First-principles data

crystal & symmetry & system & theory & calculated smallest direct gap [eV] \\
\hline
AlIn$_3$P$_2$AsSb & P1 & +1% strain applied along the [010] axis & PBEsol+D3 & 0.394 \\